PET-OMAD-S (machine-learned potential) run on monoclinic BeCdSnPbAs4 (C2) finished: energy of mixing from BeCdSn2As4 and BeCdPb2As4 in the I-4 structure = 7.322 meV/atom
r²SCAN run on Be2Cd2Sn3PbAs8 (C2) finished: energy of mixing from BeCdSn2As4 and BeCdPb2As4 in the I-4 structure = -1.901 meV/atom